First-principles data

We ran r²SCAN on Ca6Au5 (space group Immm) and found that its ⟨q_Bader⟩(Ca) is 1.36 e and its ⟨q_Bader⟩(Au) is -1.63 e.